Simulation summary

Calculations on the surface reaction SiF(CH3)3_ads → Si(CH3)3_ads + F_ads on single-crystal W(110) with optB88-vdW//rev-vdW-DF2 (remark: the same calculation in rev-vdW-DF2 missed its lab check) yield an energy barrier for the surface reaction from the adsorbed initial state of 0.79 eV and an apparent activation barrier, referenced to the gas-phase reactant of 0.15 eV. Calculations on an Au monomer on bare GaN(10-10) with r²SCAN+rVV10 yield a shortest distance to an N atom at the most stable adsorption site of 2.21 Å, a height above the topmost atom of the clean surface at the most stable adsorption site of 1.69 Å, a net atomic charge from Bader analysis at the most stable site of -0.12 e and a size of the adatom's Hirshfeld spin moment at its lowest-energy binding site of 0.55 μ_B. With rev-vdW-DF2, we obtain for MoO(OH)Cl2(ads) → MoOCl2(ads) + OH(ads) on hexagonal MoSi2(10-11) (Si termination) a breaking Mo-O bond distance at the TS of 2.93 Å, a transition-state imaginary-mode wavenumber with immobile slab atoms, sign dropped of 55 cm⁻¹, a Bader charge on the adsorbate in the transition state (net) of -2.05 e and a zero-point energy correction to the forward activation energy of -0.02 eV. Calculations on gaseous AlMe(OSiMe3)⁻ (singlet, anion of: methyl(trimethylsiloxo)aluminium) with ωB97X-D3(BJ) yield a zero point energy (ZPE) of 4.070 eV. With harmonic transition-state theory on RPBE//rev-vdW-DF2, we obtain for the surface step SiCl3CH3(ads) → SiCl2CH3(ads) + Cl(ads) on CsCl-structured RuSi(110) with mixed Ru/Si termination (remark: DFT didn't follow the whole path) a log10 of the backward rate constant in site⁻¹ s⁻¹ at 300 °C and unit coverages of -0.5 and a log10 γ at 300 °C, γ = reaction probability per gas-surface collision of -17.3. Calculations on the dissociation step *Co(CH2CCH2)(CO)2 → *Co(CO)2 + *CH2CCH2 on the (0001) facet of Co with harmonic transition-state theory on r²SCAN+rVV10//rev-vdW-DF2 (remark: the same calculation in rev-vdW-DF2 missed its lab check on barriers; the program warned about an electronic state; its magnetic state may differ from rev-vdW-DF2's) yield a log10 of the backward rate constant in site⁻¹ s⁻¹ at 300 °C and unit coverages of 11.3. Calculations on the reaction [C4H10O3P]H* + MoO2Cl2 → [C4H10O3P]MoOCl2(OH)* at a full inhibitor layer of butylphosphonic acid (bound by BuPO3H2 + OH* → PC4H10O3* + H2O; 4.5 per nm²), less one molecule per cell, on hydroxylated m-ZrO2(-111) slab carrying 4.5 bridging OH per nm² (1.33 nm² cell, gas at 10 Pa) with transition-state theory on optB88-vdW//r²SCAN+rVV10 (remark: not checked against measurements; a chelated product may be lower; an unconfirmed saddle; the product can fall back, so it assumes a further step that takes 1 s; the reference layer relaxed to a lower form; with estimated vibrations) yield a log₁₀ of the net reaction rate per surface site (s⁻¹) at 250 °C, side reactions ignored of -12.2, a log₁₀ of the net reaction rate per surface site (s⁻¹) at 400 °C, side reactions ignored of -12.8 and a log₁₀ of the net reaction rate per surface site (s⁻¹) at 550 °C, side reactions ignored of -13.1. Calculations on interstitial hydrogen close to the interface of a HfO2/SiO2 bilayer on (001)-oriented Si0.5Ge0.5 biaxially strained to the Si lattice constant (3.0 Å into the amorphous SiO2 from interface 2, the first interface of SiO2 with HfO2, bonded to 1 O at charge +1, bonded to 1 Si at charge -1, Fermi level at the VBM of Si0.5Ge0.5, against H2 molecules) with HSE06 hybrid DFT (remark: one site in one model; a lower state of another sort isn't counted; not checked against measurements) yield a formation energy of the defect with charge q = +1 of 1.48 eV. With ωB97M-V/SMD//B3LYP-D4 with 12 explicit outer waters, we obtain for [Cu(H2O)4]^+ + SO4^2- = [Cu(SO4)(H2O)2]^- + 2 H2O (aqueous) (ligand, in any protonation state: sulfate) (remark: this method missed its lab check; the method's mean absolute error on like measurements is 1.8 log units) a log10 K_assoc at T = 25 °C of 2.3 and a standard molar Gibbs energy of reaction at 25 °C of -13.3 kJ/mol. Calculations on Si hopping between interstitial positions in wurtzite zinc monoxide (P63mc) (path: the lowest for long-range travel within one plane, charge +4) with DFT (PBEsol) (remark: not checked against measurements) yield a diffusion energy barrier of 2.24 eV. With ωB97M-V//r²SCAN+rVV10, we obtain for O3 adsorbed on fluorinated monoclinic HfO2(-111), with 18.3 F per nm² (coverage 0.76 per nm², intact) (remark: not checked against measurements; the surface is metastable, as it has a lower form) an adsorption energy E_ads (negative = exothermic) of -0.46 eV. Calculations on a C atom (in C2H7NSi; bonded to 3 H and N; one of 2 alike) of the adsorbed product of the step N-H* + N-SiH(NMe2)2* → (N)2SiH(NMe2)* + HNMe2 (earlier: SiH(NMe2)3 binds at N-H and loses NMe2 as HNMe2) on (0001) surface of β-Si3N4 with NH2 and NH coverages of 6.0 and 6.0 nm⁻² (coverage 0.67 per nm²) with r²SCAN ΔSCF on r²SCAN+rVV10 geometries (remark: not checked against measurements; the product may have lower forms) yield a C 1s core-level shift (CLS) referenced to C with 3 H and one N as bonded neighbors in the free tris(dimethylamino)silane (3DMAS) molecule of -1.17 eV, a C 1s XPS binding energy shift due to initial-state effects, relative to C attached to 3 H and N in 3DMAS vapor of -0.30 eV and a final-state (screening) part of the C 1s shift (relative to C bonded to 3 H and N in gaseous SiH(NMe2)3) of -0.87 eV.